According to ωB97X-D3(BJ), gaseous [(NbCl5)2]⁺ (doublet, cation of: niobium pentachloride dimer) has a net charge on each Nb atom from Hirshfeld population analysis of 0.71 e, a least positive Hirshfeld partial charge among the chlorine atoms of -0.11 e, a highest Hirshfeld charge on any Cl atom of -0.01 e, a Hirshfeld spin population ρ_spin of each Nb of 0.00, a minimum stockholder (Hirshfeld) spin population at an individual Cl atom of 0.00 and a maximum Hirshfeld atomic spin population for Cl of 0.46.